## CdPdCa (P-62m)
phonons alone in r²SCAN, at 300 K results
r2SCAN electron mean free path at room temperature: 16.5 nm

## Be2Th3Si3H (P-62m)
phonons alone in r²SCAN, at 300 K results
r2SCAN electron mean free path at room temperature: 5.2 nm